Computed values

hexagonal LaY<sub>2</sub>In<sub>6</sub> [P6/mmm, no. 191], neutral yttrium-on-indium antisite defect (YIn), 27 atoms per supercell, pure elements as reference by r2SCAN+SOC (remark: doubtful: it includes the strain energy of another functional's geometry) => defect formation energy 0.60 eV
tetragonal W<sub>8</sub>Mo [I4/mmm, no. 139], neutral tungsten vacancy (VW) (next to 2 Mo and 6 W), 27-atom supercell, W-rich conditions by r2SCAN meta-GGA (remark: doubtful) => defect formation energy 3.74 eV
tetragonal WPd<sub>12</sub>In<sub>3</sub> [P4/mmm, no. 123], neutral palladium vacancy (VPd) (site 5 of 5), 32 atoms per supercell, pure elements as reference by MS-B86bl (remark: doubtful: it includes the strain energy of another functional's geometry) => defect formation energy 1.25 eV
tetragonal SrRhGeSi<sub>2</sub> [I4mm, no. 107], neutral rhodium vacancy (VRh), 25 atoms per supercell, pure elements as reference by r2SCAN+rVV10 => defect formation energy 3.15 eV
rhombohedral BaPdAg<sub>2</sub>In<sub>4</sub> [R-3m, no. 166] by r2SCAN+SOC (remark: doubtful) => density of states within about 0.2 eV of the Fermi level 0.374 states/eV per atom
hexagonal YCuP(11-20) [P-6m2, no. 187], film thickness 9.7 Å by DFT (PBEsol) => surface energy 1.67 J/m2
rhombohedral Sc<sub>4</sub>NiCu<sub>2</sub>Ga(11-20) [R-3m, no. 166], film thickness 9.1 Å by DFT (PBEsol) => work function 3.61 eV
L10 VIr(101) [P4/mmm, no. 123], film thickness 17.4 Å by DFT (PBEsol) => calculated band gap 0.00 eV